1. CH2CCH on Ru(0001): rev-vdW-DF2 shortest C–Ru bond length between adsorbate and surface 2.14 angstrom, longest carbon-hydrogen bond length in the adsorbate 1.10 angstrom, largest C-C bond length inside the adsorbate 1.43 angstrom